First-principles data

optPBE-vdW predicts that substitutional Pb on the Sn site in FrSnTe3 (#2) (1 in 6) (remark: doubtful: it includes the strain energy of another functional's geometry) has a substitutional energy of 0.30 eV.
LDA gives AuGaBrI3 (#1) an electron effective mass of 0.39 m_e.
r2SCAN gives the (001) surface of In2PSb (P21/m) (10.8 Å film) a theoretical electronic band gap of 0.00 eV.
HSE12s predicts that the (10-10) surface of WRu5 (P-62m) (16.3 Å film) (remark: doubtful: it includes the strain energy of another functional's geometry) has a surface energy of 3.59 J/m^2.
PET-OMat-S (machine-learned potential) predicts that a neutral Mg vacancy in Na2MgZrSe4 (P2/m) (32-atom cell, from the pure elements) has an E_f of 4.29 eV.
HISS+SOC gives Cu2HgGeS3Te (Cm) a theoretical lowest direct bandgap of 1.267 eV.
HSE06 gives substitutional Sc on the Ba site in BaY2O4 (#63) (1 in 4) a theoretical largest spacing between adjacent energy levels near the Fermi level of 4.184 eV and a theoretical gap between the highest occupied and lowest unoccupied levels of 0.000 eV.
HSE06 predicts that ordered In0.75Ga0.25As0.25Sb0.75(11-20) (#160) (8.9 Å film) has a CBM depth below vacuum of 3.67 eV.
HSE06 gives a neutral In vacancy in ordered In0.25Ga0.75As0.25Sb0.75 (#25) (32-atom cell) a theoretical gap between the highest occupied and lowest unoccupied levels of 0.000 eV.
PBEsol+D3 gives a neutral Cu vacancy in Ca3Mg2Cu2P4 (#164) (33-atom cell) (remark: doubtful) a total magnetic moment per cell of 0.002 μ_B and a maximum site-projected spin moment of 0.000 μ_B.
SevenNet-l3i5 (machine-learned potential) predicts that CaZn3RuO6 (#167) has a maximum phonon frequency at Γ (simulation cell) of 641.0 cm^-1.
vdW-DF3-opt1 gives a film with its surfaces parallel to the (010) planes of GaAl2N3 (about 14 Å thick ({110} on the underlying cubic axes)) a CBM depth below vacuum of 3.59 eV.
SevenNet-l3i5 (machine-learned potential) predicts that a neutral N interstitial in Mo2NiAl9 (P1) (36-atom cell, from the pure elements) has an E_f of 0.19 eV.
PET-OMat-S (machine-learned potential) gives the (110) surface of Hf2MoPd (P4/mmm) (7.0 Å film) a surface energy of 1.90 J/m^2.
HSE06 predicts that MoGe5N8 (#53) (far pair) has a theoretical gap between the highest occupied and lowest unoccupied levels of 0.726 eV, a total magnetic moment per cell of 4 μ_B and a maximum site-projected spin moment of 1.260 μ_B.
PBEsol gives CoAg3Cu2 (#156) (remark: without LO-TO splitting) a maximum zone-center phonon frequency (no LO-TO splitting) of 252 cm^-1.
HSE06 predicts that substitutional Zn on the vanadium site in MgVO3 (#63) (25% Zn) has a theoretical gap between the highest occupied and lowest unoccupied levels of 2.506 eV, a total magnetic moment per cell of 1 μ_B and a maximum site-projected spin moment of 0.775 μ_B.
BLYP predicts that Ca3TaN3 (#63) has a theoretical lowest direct bandgap of 0.977 eV.
PBEsol gives a neutral O vacancy (site 3 of 6) in ScZn3GaO6 (R3m) (33-atom cell, from the pure elements) an E_f of 4.23 eV.
r²SCAN+SOC predicts that a neutral Al vacancy in La2Rh4AlGe3 (#115) (40-atom cell, from the pure elements) (remark: doubtful: it includes the strain energy of another functional's geometry) has an E_f of 1.66 eV.
r²SCAN+D3(BJ)-ATM gives a neutral Nb vacancy (site 1 of 3) in Nb3Mo5CN7 (#6) (32-atom cell, from the pure elements) (remark: doubtful: it includes the strain energy of another functional's geometry) an E_f of 2.26 eV.
HSE06 gives a film with its surfaces parallel to the (110) planes of TiRuIrAl (about 11 Å thick, with In for the outermost Al) (remark: doubtful: this k-mesh is coarse for a metal) an electron work function of 4.38 eV.
PBEsol predicts that a film with its surfaces parallel to the (110) planes of PtZnIn (about 11 Å thick, with Ga for the outermost In) (remark: doubtful) has a density of states N(E) averaged over approximately E_F ± 0.2 eV of 0.460 states/eV per atom.
PBEsol predicts that V4Cr5 (#139) has a density of states N(E) averaged over approximately E_F ± 0.2 eV of 0.721 states/eV per atom, a Hill-averaged shear modulus G_H of 82.10 GPa, a Hill-averaged Young's modulus of 221.3 GPa, a C11 of 429.2 GPa, a C12 of 154.0 GPa and a C13 of 141.3 GPa.